| formula | space group | case | theory | remark | result |
|---|---|---|---|---|---|
| HfCoNiGa | F-43m, cubic | - | hybrid DFT (HSE06) | - | net moment 0.50 μB per atom |
| Zr2Cu2Zn | P4/mbm, tetragonal | neutral V_Zr, cell size N_atoms = 30 | BEEF-vdW | - | density of states within about 0.4 eV of the Fermi level 0.975 states/eV per atom |
| Ca3Pd2Sn3 | C2/m, monoclinic | - | DFT (PBEsol) | - | volume 24.2 Å³ per atom |
| La3Co2Ni4 | C2/m, monoclinic | - | hybrid DFT (HSE06) | - | density of states within about 0.4 eV of the Fermi level 0.488 states/eV per atom |
| BaNi3Ga2 | P-1 | (100) surface, 8.2 Å film | SevenNet-l3i5 (machine-learned potential) | doubtful | surface energy 0.73 J/m² |
| BaSr2Zn4 (100) surface | Immm, orthorhombic | thickness t = 11.0 Å | DFT (r2SCAN) | - | density of states within about 0.2 eV of the Fermi level 0.904 states/eV per atom |
| FeRu3Zn12 | Amm2, orthorhombic | - | PBEsol+DMFT | - | largest lasting moment of a d shell in the paramagnet 1.745 μB; largest instantaneous moment of a d shell 2.106 μB |
| AgIn5Se8 | P-42m, tetragonal | - | WC | - | energy of formation -0.46 eV per atom |
| strontium selenite (SrSeO3) | Pnma, orthorhombic | Fe_Se, 1/8 substitution | hybrid DFT (HSE06) | - | lattice constant a 12.82 Å; lattice constant b 5.599 Å; lattice constant c 4.349 Å; mean distance from the doped site to its 3 nearest neighbours 1.726 Å; change in volume per atom 0.594 % |
| CrP4 | C2/c | (001) surface, 10.6 Å film | hybrid DFT (HSE06) | doubtful | work function 5.10 eV |
| Sc2AsS | R-3m, rhombohedral | - | DFT (r2SCAN) | - | density of states within about 0.2 eV of the Fermi level 0.376 states/eV per atom; mean Fermi velocity 6.217 10⁵ m/s |
| MgSc2Pt2 (100) surface | P4/mbm, tetragonal | thickness t = 14.9 Å | DFT (r2SCAN) | - | surface energy 1.60 J/m² |